Calculated properties

low-density amorphous InGaZnO4 (mass density 5.24 g/cm³) containing an H_i defect, 168-atom sample no. 1 by HISS (remark: a learned potential made the glass; the activation energy is too high, to judge by measurements) → minimax barrier for long-range diffusion starting at the lowest-energy site, charge state +1 1.27 eV
an O vacancy in amorphous In-Ga-Zn oxide (In:Ga:Zn = 2:1:2), 161-atom sample no. 5 by HSE06 (remark: a learned potential made the glass; not checked against measurements; corrected for the glass's own relaxation) → minimax barrier for long-range diffusion starting at the lowest-energy site, charge state +2 1.50 eV
H at an interstitial site in amorphous In-Zn oxide (In:Zn = 2:1 at. ratio), 168-atom sample no. 2 by HSE06 (relaxed in HSE06) (remark: a learned potential made the glass; the activation energy is too high, to judge by measurements) → minimax barrier for long-range diffusion starting at the lowest-energy site, charge state +1 1.36 eV
interstitial H in amorphous In-Ga-Zn oxide (In:Ga:Zn = 1:1:4), 156-atom sample no. 5 by r²SCAN (remark: a learned potential made the glass; the activation energy is too high, to judge by measurements) → minimax barrier for long-range diffusion starting at the lowest-energy site, charge state +1 1.36 eV